Relaxed structures from a DFT study of Zn on Ga's site at the threading edge (a-type) dislocation in GaN (P63mc)

They can include metastable forms and reference structures, such as a clean host or a free molecule. Learned potentials proposed many of the starting structures, and made any amorphous part.

The defect in the dipole's cell (Ga339N340Zn, charge -1), relaxed in r2SCAN:
680
Lattice="27.1054 0 -0.0001 1.511 27.6512 -0.0001 0 0 10.3674" pbc="T T T"
Ga 2.554 1.934 -0.001
Ga 9.427 1.945 -0.001
Ga 4.121 4.734 0.001
Ga 7.867 4.751 0.002
Ga 19.522 7.013 0
Ga 22.719 7.035 -0.001
Ga 17.974 9.808 0.003
Ga 21.074 9.774 0.003
Ga 14.911 9.945 0.003
Ga 24.165 9.852 0.003
Ga 27.194 10.046 0.003
Ga 11.896 10.132 0.003
Ga 19.52 12.547 0.003
Ga 22.579 12.569 0.003
Ga 16.497 12.696 0.002
Ga 25.588 12.767 0.002
Ga 13.502 12.898 0.002
Ga 1.444 13.058 0.001
Ga 10.527 13.125 0.003
Ga 4.452 13.266 0.002
Ga 7.514 13.287 0.002
Ga 21.038 15.263 0
Ga 18.054 15.427 0
Ga 24.018 15.471 0
Ga 15.079 15.666 0.002
Ga 26.98 15.768 0.001
Ga 12.081 15.865 0.004
Ga 2.894 15.974 0.004
Ga 9.047 16.016 0.005
Ga 5.969 16.057 0.004
Ga 16.73 18.417 0.003
Ga 25.33 18.477 0.003
Ga 13.702 18.607 0.003
Ga 1.27 18.684 0.003
Ga 10.624 18.748 0.004
Ga 4.377 18.797 0.003
Ga 7.507 18.816 0.004
Ga 9.117 21.542 0
Ga 5.892 21.558 0
Zn 21.03 23.687 0.008
Ga 7.506 24.284 -0.001
Ga 12.556 26.838 -0.001
N 17.977 9.817 1.948
N 21.077 9.78 1.947
N 24.17 9.859 1.947
N 14.906 9.956 1.95
N 11.877 10.146 1.948
N 27.211 10.055 1.945
N 3.036 10.376 1.927
N 8.943 10.419 1.928
N 5.988 10.651 1.904
N 19.526 12.561 1.939
N 22.573 12.583 1.938
N 16.503 12.706 1.944
N 25.582 12.776 1.941
N 13.508 12.916 1.947
N 1.436 13.067 1.94
N 10.533 13.137 1.942
N 4.438 13.294 1.933
N 7.526 13.315 1.933
N 21.037 15.294 1.92
N 18.046 15.429 1.933
N 24.023 15.472 1.932
N 15.082 15.684 1.946
N 26.975 15.782 1.942
N 12.087 15.88 1.946
N 2.887 15.99 1.942
N 9.057 16.032 1.944
N 5.97 16.069 1.943
N 19.572 18.108 1.907
N 22.488 18.125 1.907
N 16.69 18.439 1.941
N 25.366 18.496 1.939
N 13.683 18.621 1.946
N 1.287 18.695 1.944
N 4.384 18.801 1.947
N 7.51 18.821 1.948
N 10.622 18.758 1.948
N 18.587 21.154 1.932
N 23.466 21.175 1.931
N 15.488 21.3 1.947
N 26.582 21.341 1.946
N 19.521 1.532 1.962
N 16.189 1.59 1.965
N 22.86 1.577 1.965
N 12.815 1.748 1.964
N 26.253 1.728 1.964
N 2.561 1.911 1.967
N 9.42 1.926 1.967
N 5.995 2.088 1.974
N 17.881 4.279 1.96
N 21.165 4.265 1.96
N 24.474 4.337 1.961
N 14.585 4.374 1.962
N 0.732 4.497 1.964
N 11.241 4.537 1.965
N 4.168 4.708 1.973
N 7.818 4.727 1.974
N 19.524 7.01 1.955
N 22.734 7.032 1.955
N 16.322 7.075 1.956
N 25.956 7.146 1.956
N 13.12 7.214 1.958
N 2.093 7.361 1.954
N 9.892 7.414 1.956
N 5.212 7.797 1.954
N 6.78 7.807 1.955
N 12.313 21.448 1.952
N 2.68 21.483 1.951
N 9.113 21.538 1.954
N 5.899 21.551 1.954
N 17.51 23.883 1.968
N 24.56 23.898 1.967
N 14.132 24.063 1.96
N 27.96 24.082 1.959
N 4.2 24.224 1.96
N 10.806 24.211 1.96
N 7.507 24.269 1.96
N 19.349 26.461 1.969
N 22.715 26.461 1.969
N 15.936 26.639 1.963
N 26.145 26.638 1.963
N 2.445 26.815 1.962
N 12.551 26.816 1.963
N 5.832 26.969 1.966
N 9.179 26.969 1.966
N 21.03 23.627 2.065
Ga 19.916 19.94 2.488
Ga 22.141 19.956 2.486
Ga 17.852 0.664 2.588
Ga 21.191 0.662 2.588
Ga 14.473 0.824 2.591
Ga 24.583 0.82 2.591
Ga 0.887 0.999 2.593
Ga 11.086 1.003 2.593
Ga 4.307 1.171 2.591
Ga 7.681 1.172 2.591
Ga 16.218 3.434 2.592
Ga 19.52 3.374 2.591
Ga 22.83 3.419 2.592
Ga 12.882 3.587 2.592
Ga 26.185 3.563 2.593
Ga 2.482 3.75 2.597
Ga 9.499 3.768 2.597
Ga 5.995 3.966 2.598
Ga 17.909 6.12 2.593
Ga 21.135 6.104 2.593
Ga 14.686 6.216 2.593
Ga 24.373 6.175 2.593
Ga 0.528 6.332 2.592
Ga 11.45 6.377 2.593
Ga 3.818 6.531 2.594
Ga 8.175 6.553 2.595
Ga 19.52 8.848 2.596
Ga 16.402 8.916 2.597
Ga 22.649 8.868 2.596
Ga 25.757 8.981 2.597
Ga 13.324 9.057 2.598
Ga 1.7 9.187 2.599
Ga 10.292 9.246 2.599
Ga 4.611 9.553 2.592
Ga 7.378 9.57 2.592
Ga 17.98 11.65 2.596
Ga 21.057 11.61 2.595
Ga 24.131 11.692 2.596
Ga 14.946 11.8 2.596
Ga 27.151 11.897 2.594
Ga 11.947 11.998 2.595
Ga 3.007 12.198 2.595
Ga 8.973 12.241 2.595
Ga 5.988 12.407 2.595
Ga 19.512 14.38 2.592
Ga 22.574 14.401 2.591
Ga 16.5 14.541 2.593
Ga 25.582 14.609 2.592
Ga 13.525 14.766 2.594
Ga 1.437 14.9 2.594
Ga 10.53 14.97 2.595
Ga 4.446 15.099 2.596
Ga 7.507 15.12 2.596
Ga 21.036 17.095 2.574
Ga 18.058 17.252 2.586
Ga 24.013 17.293 2.586
Ga 15.131 17.534 2.593
Ga 26.936 17.621 2.593
Ga 12.116 17.72 2.593
Ga 2.86 17.815 2.594
Ga 5.952 17.892 2.595
Ga 9.053 17.857 2.595
Ga 16.986 20.268 2.584
Ga 25.077 20.318 2.583
Ga 13.861 20.456 2.586
Ga 28.219 20.521 2.586
Ga 4.306 20.63 2.59
Ga 10.693 20.59 2.589
Ga 7.504 20.652 2.591
Ga 19.19 22.92 2.589
Ga 22.874 22.938 2.588
Ga 15.77 23.122 2.58
Ga 26.309 23.159 2.58
Ga 2.559 23.313 2.586
Ga 12.435 23.28 2.586
Ga 5.864 23.385 2.589
Ga 9.145 23.373 2.589
Ga 21.031 25.519 2.587
Ga 17.605 25.714 2.583
Ga 24.466 25.725 2.583
Ga 14.209 25.895 2.588
Ga 27.882 25.911 2.588
Ga 4.166 26.063 2.589
Ga 7.506 26.112 2.589
Ga 10.838 26.052 2.589
N 17.912 6.127 4.547
N 21.128 6.114 4.547
N 14.709 6.218 4.546
N 24.349 6.183 4.546
N 0.448 6.324 4.542
N 11.533 6.365 4.543
N 3.562 6.491 4.523
N 8.437 6.511 4.524
N 19.516 8.843 4.54
N 16.403 8.906 4.541
N 22.644 8.863 4.54
N 13.341 9.042 4.54
N 25.742 8.97 4.538
N 1.662 9.167 4.534
N 10.333 9.223 4.536
N 4.539 9.539 4.505
N 7.453 9.555 4.505
N 17.969 11.632 4.535
N 21.057 11.595 4.534
N 24.14 11.674 4.534
N 14.938 11.783 4.538
N 27.158 11.881 4.535
N 11.942 11.977 4.539
N 3.004 12.192 4.526
N 8.979 12.234 4.527
N 5.989 12.371 4.515
N 19.5 14.35 4.523
N 22.588 14.371 4.523
N 16.493 14.527 4.532
N 25.591 14.597 4.53
N 13.516 14.745 4.539
N 1.445 14.888 4.533
N 10.522 14.957 4.536
N 4.453 15.082 4.531
N 7.5 15.103 4.532
N 21.038 17.015 4.491
N 18.083 17.245 4.516
N 23.991 17.288 4.515
N 15.146 17.516 4.538
N 26.923 17.608 4.535
N 12.118 17.707 4.54
N 2.857 17.804 4.538
N 9.049 17.847 4.54
N 5.949 17.884 4.539
N 20.245 19.859 4.539
N 21.815 19.87 4.539
N 17.127 20.248 4.542
N 24.94 20.302 4.541
N 13.901 20.449 4.547
N 28.181 20.519 4.545
N 4.295 20.633 4.546
N 10.701 20.588 4.546
N 7.502 20.654 4.546
N 17.844 0.701 4.556
N 21.197 0.702 4.556
N 14.469 0.852 4.555
N 24.587 0.854 4.555
N 0.888 1.03 4.557
N 11.084 1.029 4.557
N 4.313 1.205 4.562
N 7.675 1.204 4.562
N 19.519 3.397 4.553
N 22.83 3.444 4.553
N 16.216 3.456 4.553
N 12.888 3.604 4.554
N 26.178 3.586 4.553
N 2.47 3.766 4.561
N 9.512 3.78 4.562
N 5.996 4.027 4.574
N 19.195 22.939 4.572
N 22.872 22.959 4.571
N 15.775 23.129 4.552
N 26.305 23.17 4.55
N 2.558 23.33 4.551
N 12.435 23.292 4.551
N 5.863 23.4 4.55
N 9.143 23.385 4.551
N 21.032 25.59 4.575
N 17.6 25.743 4.554
N 24.471 25.759 4.553
N 14.205 25.92 4.554
N 27.885 25.941 4.553
N 4.171 26.091 4.555
N 7.505 26.134 4.555
N 10.832 26.077 4.556
Ga 4.884 7.714 5.088
Ga 7.111 7.73 5.09
Ga 19.521 1.549 5.182
Ga 16.191 1.61 5.182
Ga 22.857 1.6 5.182
Ga 12.822 1.767 5.183
Ga 26.245 1.752 5.183
Ga 2.554 1.933 5.183
Ga 9.428 1.945 5.183
Ga 5.995 2.119 5.18
Ga 17.882 4.29 5.182
Ga 21.162 4.277 5.182
Ga 14.593 4.384 5.181
Ga 24.464 4.352 5.181
Ga 0.709 4.508 5.179
Ga 11.264 4.544 5.178
Ga 4.121 4.733 5.185
Ga 7.867 4.751 5.186
Ga 19.522 7.013 5.183
Ga 22.719 7.035 5.183
Ga 16.335 7.075 5.183
Ga 25.91 7.146 5.181
Ga 13.168 7.21 5.181
Ga 1.945 7.352 5.181
Ga 10.043 7.401 5.182
Ga 17.974 9.808 5.187
Ga 21.074 9.774 5.187
Ga 14.912 9.945 5.186
Ga 24.165 9.852 5.187
Ga 27.194 10.046 5.186
Ga 11.896 10.132 5.186
Ga 3.012 10.376 5.182
Ga 8.969 10.416 5.182
Ga 5.99 10.575 5.17
Ga 19.519 12.547 5.187
Ga 22.579 12.569 5.187
Ga 16.497 12.696 5.186
Ga 25.587 12.768 5.185
Ga 13.502 12.899 5.186
Ga 1.443 13.059 5.185
Ga 10.528 13.125 5.186
Ga 4.451 13.267 5.185
Ga 7.514 13.287 5.186
Ga 21.038 15.263 5.184
Ga 18.054 15.427 5.184
Ga 24.018 15.471 5.184
Ga 15.081 15.667 5.185
Ga 26.979 15.77 5.185
Ga 12.082 15.865 5.187
Ga 2.894 15.975 5.187
Ga 9.047 16.016 5.188
Ga 5.969 16.057 5.187
Ga 19.649 18.101 5.179
Ga 22.415 18.118 5.18
Ga 16.735 18.421 5.186
Ga 25.326 18.482 5.186
Ga 13.703 18.608 5.187
Ga 1.268 18.686 5.187
Ga 10.625 18.748 5.188
Ga 4.376 18.797 5.187
Ga 7.507 18.817 5.187
Ga 18.849 21.118 5.183
Ga 23.21 21.14 5.182
Ga 15.577 21.289 5.181
Ga 26.497 21.336 5.18
Ga 12.341 21.448 5.183
Ga 2.652 21.489 5.182
Ga 9.118 21.542 5.184
Ga 5.891 21.558 5.184
Ga 21.032 23.704 5.192
Ga 17.527 23.896 5.184
Ga 24.544 23.915 5.184
Ga 14.146 24.076 5.18
Ga 27.945 24.1 5.18
Ga 4.195 24.243 5.182
Ga 10.809 24.227 5.182
Ga 7.506 24.284 5.182
Ga 19.347 26.491 5.184
Ga 22.717 26.493 5.184
Ga 15.945 26.659 5.183
Ga 26.135 26.663 5.183
Ga 2.439 26.841 5.183
Ga 12.556 26.837 5.183
Ga 5.833 26.992 5.182
Ga 9.176 26.991 5.182
N 19.521 1.53 7.147
N 16.189 1.591 7.147
N 22.861 1.577 7.147
N 12.815 1.749 7.148
N 26.253 1.729 7.147
N 17.881 4.279 7.144
N 21.165 4.265 7.144
N 24.474 4.337 7.145
N 14.584 4.374 7.145
N 0.732 4.497 7.148
N 11.241 4.537 7.149
N 19.524 7.01 7.139
N 22.734 7.032 7.139
N 16.322 7.075 7.14
N 25.956 7.146 7.14
N 13.12 7.214 7.141
N 2.093 7.362 7.138
N 9.892 7.414 7.139
N 5.212 7.797 7.138
N 6.78 7.808 7.138
N 17.977 9.817 7.132
N 21.077 9.78 7.131
N 24.17 9.86 7.13
N 14.906 9.956 7.133
N 11.877 10.146 7.132
N 27.211 10.055 7.129
N 3.036 10.376 7.111
N 8.943 10.419 7.111
N 5.988 10.651 7.088
N 19.526 12.562 7.122
N 22.573 12.583 7.122
N 16.503 12.706 7.127
N 25.582 12.776 7.125
N 13.508 12.916 7.131
N 1.436 13.067 7.123
N 10.533 13.136 7.125
N 4.438 13.294 7.116
N 7.526 13.315 7.117
N 21.037 15.294 7.104
N 18.046 15.43 7.117
N 24.023 15.472 7.115
N 15.082 15.684 7.129
N 26.975 15.782 7.125
N 12.087 15.88 7.129
N 2.887 15.99 7.125
N 9.057 16.032 7.127
N 5.97 16.069 7.126
N 19.573 18.11 7.092
N 22.487 18.127 7.092
N 16.689 18.438 7.123
N 25.367 18.495 7.121
N 13.682 18.621 7.129
N 1.287 18.695 7.127
N 4.384 18.801 7.13
N 7.51 18.821 7.132
N 10.622 18.757 7.131
N 18.581 21.147 7.107
N 23.472 21.168 7.106
N 15.487 21.299 7.131
N 26.584 21.341 7.13
N 12.312 21.448 7.135
N 2.681 21.483 7.135
N 9.113 21.538 7.137
N 5.899 21.551 7.137
N 17.495 23.889 7.143
N 24.575 23.904 7.142
N 14.129 24.064 7.141
N 27.963 24.082 7.141
N 4.201 24.224 7.143
N 10.805 24.212 7.143
N 7.507 24.269 7.143
N 19.339 26.463 7.149
N 22.725 26.463 7.149
N 15.933 26.64 7.147
N 26.148 26.64 7.146
N 2.446 26.816 7.146
N 12.55 26.816 7.146
N 5.832 26.969 7.149
N 9.178 26.969 7.149
N 2.561 1.912 7.15
N 9.42 1.927 7.151
N 5.995 2.088 7.157
N 4.168 4.708 7.157
N 7.817 4.728 7.158
N 21.031 23.637 7.168
Ga 19.915 19.942 7.68
Ga 22.142 19.959 7.679
Ga 17.849 0.665 7.779
Ga 21.194 0.664 7.779
Ga 14.472 0.825 7.776
Ga 24.585 0.822 7.776
Ga 0.887 1 7.777
Ga 11.085 1.003 7.777
Ga 4.307 1.171 7.774
Ga 7.68 1.172 7.774
Ga 16.217 3.435 7.776
Ga 19.52 3.374 7.776
Ga 22.831 3.419 7.776
Ga 12.882 3.587 7.776
Ga 26.185 3.564 7.776
Ga 2.482 3.75 7.781
Ga 9.499 3.768 7.78
Ga 5.995 3.966 7.781
Ga 17.909 6.12 7.777
Ga 21.135 6.104 7.777
Ga 14.686 6.216 7.777
Ga 24.373 6.176 7.777
Ga 0.528 6.332 7.776
Ga 11.45 6.377 7.776
Ga 3.818 6.531 7.777
Ga 8.175 6.553 7.779
Ga 19.52 8.848 7.78
Ga 16.402 8.916 7.781
Ga 22.649 8.868 7.78
Ga 25.757 8.981 7.781
Ga 13.324 9.057 7.781
Ga 1.7 9.187 7.782
Ga 10.292 9.246 7.783
Ga 4.611 9.553 7.776
Ga 7.378 9.57 7.776
Ga 17.98 11.65 7.78
Ga 21.057 11.61 7.779
Ga 24.131 11.692 7.779
Ga 14.946 11.8 7.78
Ga 27.151 11.897 7.778
Ga 11.947 11.998 7.779
Ga 3.007 12.198 7.778
Ga 8.973 12.241 7.779
Ga 5.988 12.407 7.778
Ga 19.512 14.381 7.775
Ga 22.574 14.402 7.775
Ga 16.5 14.541 7.777
Ga 25.581 14.609 7.775
Ga 13.525 14.766 7.777
Ga 1.437 14.899 7.777
Ga 10.53 14.97 7.779
Ga 4.446 15.099 7.78
Ga 7.507 15.12 7.78
Ga 21.036 17.095 7.759
Ga 18.058 17.252 7.77
Ga 24.013 17.294 7.77
Ga 15.131 17.533 7.776
Ga 26.937 17.62 7.776
Ga 12.116 17.72 7.777
Ga 2.861 17.814 7.778
Ga 5.952 17.892 7.778
Ga 9.052 17.857 7.778
Ga 16.982 20.264 7.772
Ga 25.082 20.314 7.772
Ga 13.859 20.455 7.77
Ga 28.221 20.52 7.771
Ga 4.306 20.63 7.773
Ga 10.692 20.589 7.773
Ga 7.504 20.651 7.774
Ga 19.143 22.912 7.792
Ga 22.922 22.931 7.791
Ga 15.76 23.122 7.769
Ga 26.319 23.159 7.769
Ga 2.562 23.313 7.77
Ga 12.433 23.28 7.77
Ga 5.864 23.385 7.772
Ga 9.144 23.373 7.772
Ga 21.031 25.54 7.793
Ga 17.599 25.716 7.776
Ga 24.472 25.728 7.776
Ga 14.206 25.896 7.773
Ga 27.884 25.912 7.773
Ga 4.167 26.063 7.773
Ga 7.506 26.112 7.773
Ga 10.837 26.053 7.773
N 17.836 0.712 9.743
N 21.206 0.712 9.743
N 14.467 0.854 9.739
N 24.589 0.856 9.739
N 0.889 1.031 9.741
N 11.083 1.03 9.741
N 4.313 1.205 9.745
N 7.675 1.205 9.745
N 19.519 3.399 9.737
N 22.832 3.447 9.737
N 16.214 3.459 9.737
N 12.887 3.605 9.738
N 26.179 3.587 9.737
N 2.471 3.767 9.745
N 9.511 3.781 9.745
N 17.912 6.128 9.731
N 21.129 6.115 9.73
N 14.709 6.219 9.73
N 24.35 6.184 9.729
N 0.448 6.324 9.726
N 11.533 6.365 9.727
N 3.562 6.491 9.707
N 8.437 6.511 9.708
N 19.516 8.843 9.724
N 16.403 8.907 9.724
N 22.644 8.863 9.723
N 13.341 9.043 9.723
N 25.742 8.97 9.721
N 1.663 9.167 9.718
N 10.333 9.223 9.72
N 4.539 9.538 9.688
N 7.453 9.555 9.689
N 17.969 11.632 9.719
N 21.057 11.595 9.718
N 24.14 11.674 9.717
N 14.938 11.782 9.722
N 27.158 11.881 9.719
N 11.942 11.977 9.723
N 3.005 12.191 9.71
N 8.979 12.234 9.711
N 5.989 12.371 9.699
N 19.5 14.349 9.707
N 22.588 14.371 9.706
N 16.493 14.526 9.716
N 25.591 14.596 9.714
N 13.515 14.744 9.722
N 1.446 14.886 9.717
N 10.522 14.957 9.72
N 4.454 15.081 9.714
N 7.5 15.102 9.715
N 21.038 17.016 9.675
N 18.082 17.244 9.7
N 23.992 17.287 9.699
N 15.143 17.512 9.721
N 26.926 17.604 9.719
N 12.117 17.706 9.724
N 2.859 17.803 9.721
N 9.048 17.847 9.723
N 5.95 17.884 9.722
N 20.242 19.862 9.726
N 21.818 19.873 9.725
N 17.114 20.236 9.728
N 24.953 20.29 9.727
N 13.896 20.447 9.73
N 28.186 20.517 9.729
N 4.296 20.632 9.729
N 10.7 20.588 9.73
N 7.502 20.654 9.73
N 19.106 22.917 9.728
N 22.961 22.939 9.727
N 15.755 23.129 9.737
N 26.325 23.171 9.736
N 2.564 23.33 9.734
N 12.429 23.293 9.735
N 5.864 23.4 9.734
N 9.142 23.386 9.734
N 17.597 25.744 9.742
N 21.032 25.653 9.729
N 24.474 25.76 9.742
N 14.202 25.921 9.738
N 27.887 25.942 9.738
N 4.172 26.092 9.739
N 7.505 26.134 9.738
N 10.831 26.078 9.739
N 5.996 4.027 9.758
Ga 4.885 7.714 10.272
Ga 7.111 7.73 10.273
Ga 19.521 1.547 10.362
Ga 16.189 1.612 10.365
Ga 22.859 1.602 10.365
Ga 12.821 1.767 10.366
Ga 26.246 1.752 10.366
Ga 5.995 2.12 10.364
Ga 17.882 4.29 10.365
Ga 21.162 4.277 10.365
Ga 14.592 4.385 10.364
Ga 24.465 4.353 10.364
Ga 0.71 4.508 10.362
Ga 11.264 4.544 10.362
Ga 16.335 7.075 10.366
Ga 25.91 7.146 10.365
Ga 13.167 7.211 10.364
Ga 1.946 7.352 10.365
Ga 10.043 7.401 10.366
Ga 3.012 10.375 10.365
Ga 8.969 10.416 10.366
Ga 5.99 10.575 10.354
Ga 19.648 18.103 10.361
Ga 22.416 18.121 10.361
Ga 18.835 21.127 10.363
Ga 23.223 21.151 10.361
Ga 15.572 21.288 10.362
Ga 26.502 21.335 10.362
Ga 12.338 21.448 10.366
Ga 2.654 21.489 10.366
Ga 17.522 23.886 10.362
Ga 24.549 23.905 10.362
Ga 14.139 24.076 10.365
Ga 27.952 24.1 10.365
Ga 4.198 24.243 10.366
Ga 10.807 24.227 10.366
Ga 19.365 26.486 10.358
Ga 22.699 26.487 10.358
Ga 15.947 26.658 10.366
Ga 26.133 26.662 10.366
Ga 2.44 26.841 10.366
Ga 5.834 26.993 10.365
Ga 9.176 26.991 10.366
